Calculated properties

- Ba₂C [P4/mmm, #123]: r2SCAN meta-GGA ε″ (interband, 0.5 eV) 24, ε″ (interband, 0.75 eV) 18, ε″ (interband, 1 eV) 16, ε″ (interband, 1.25 eV) 13, ε″ (interband, 1.5 eV) 8.7, ε″ (interband, 2 eV) 4.8